DFT results

When the La2Zr2O7(110)/GaP(110) heterojunction is calculated with r²SCAN+rVV10 with HSE06 band edges, the valence band offset of La2Zr2O7 with respect to GaP is -2.64 eV and the conduction band offset of La2Zr2O7 with respect to GaP is 0.69 eV.
We ran r²SCAN+rVV10 with HSE06 band edges on the HfO2(001) (Pbca)/ScTaO4(010) heterojunction and found that its valence band offset of HfO2 with respect to ScTaO4 is -0.21 eV and its conduction band offset of HfO2 with respect to ScTaO4 is 0.01 eV.
We ran r²SCAN+rVV10 with HSE06 band edges on the NaTlO2(10-14)/LiCoO2(0001) heterojunction and found that its valence band offset of NaTlO2 with respect to LiCoO2 is -0.30 eV and its conduction band offset of NaTlO2 with respect to LiCoO2 is -2.73 eV.
When Fd-3m Ge(110) on I-42d ZnSiAs2(110) is calculated with HSE06 (remark: not checked against measurements), the valence band offset of Ge with respect to ZnSiAs2 is 0.79 eV and the conduction band offset of Ge with respect to ZnSiAs2 is -0.19 eV.